First-principles data

Within r2SCAN+rVV10, BiPtLa3 in Cmcm, No. 63 is found to have a La-5d N(EF) per eV per La atom of 1.03, a La-4f N(EF) per eV per La atom of 0.10, a Pt-5d N(EF) per eV per Pt atom of 0.11, a Bi-6s N(EF) per eV per Bi atom of 0.020 and a Bi-6p N(EF) per eV per Bi atom of 0.25.
TaTi3S8 in R-3m, No. 166 was studied in r2SCAN+rVV10, where its Ti-3d N(EF) per eV per Ti atom equals 0.82, its Ta-5d N(EF) per eV per Ta atom equals 0.91 and its S-3p N(EF) per eV per S atom equals 0.11.
NiV12Ge3 in Pmmm, No. 47 was studied in r²SCAN, where its V-3d N(EF) per eV per V atom equals 1.28, its Ni-3d N(EF) per eV per Ni atom equals 0.65, its Ge-4s N(EF) per eV per Ge atom equals 0.016 and its Ge-4p N(EF) per eV per Ge atom equals 0.18.
CeUSbN2 in I4mm was studied in r²SCAN, where its N-2p N(EF) per eV per N atom equals 0.003.
Within r²SCAN, face-centered cubic Gd is found to have a Gd-5d N(EF) per eV per Gd atom of 0.81 and a Gd-4f N(EF) per eV per Gd atom of 0.027.
Within r²SCAN, RuVNb6 in I4/mmm, No. 139 is found to have a Nb-4d N(EF) per eV per Nb atom of 0.63, a V-3d N(EF) per eV per V atom of 1.04 and a Ru-4d N(EF) per eV per Ru atom of 0.28.
RhSc3Y in Pmmn, No. 59 was studied in r²SCAN, where its Y-4d N(EF) per eV per Y atom equals 0.99, its Sc-3d N(EF) per eV per Sc atom equals 0.91 and its Rh-4d N(EF) per eV per Rh atom equals 0.26.
Within r2SCAN+rVV10, hexagonal Sb2Te in P-3m1 is found to have a Sb-5s N(EF) per eV per Sb atom of 0.003, a Sb-5p N(EF) per eV per Sb atom of 0.050, a Te-5s N(EF) per eV per Te atom of 0.004 and a Te-5p N(EF) per eV per Te atom of 0.034.